According to optB88-vdW//r2SCAN+rVV10, HfCl4 adsorbed on a full inhibitor layer of benzoic acid (bound by PhCOOH + OH* → C7H5O2* + H2O; 3.4 per nm²), less one molecule per cell, on a-SiO2 slab with 4.1 surface OH per nm² (1.45 nm² cell) (remark: not checked against measurements; one patch of a glass that a learned potential made; the slab has a lower form) has a molecular adsorption energy (negative if bound) of -1.60 eV. According to transition-state theory on r2SCAN+rVV10, the reaction C2F3O* + H2 → C2HF3O + H* at a full inhibitor layer of CF3COOH (bound by CF3COOH → C2OF3* + O* + ½ H2; 3.4 per nm²) on clean (110) surface of tungsten (1.48 nm² cell, gas at 10 Pa) (remark: this method missed its lab check on layers' densities and losses) has a log10 of the reverse rate constant in s⁻¹ (250 °C) of 10.6, a Arrhenius activation energy of desorption of the gaseous product (250 °C) of 2.26 eV, a log10 of the prefactor of desorption of the gaseous product in s⁻¹ (250 °C) of 18.9, a log10 of the rate constant of desorption of the gaseous product in s⁻¹ (250 °C) of -2.9 and a log10 of the reaction probability per collision (250 °C) of -15.0.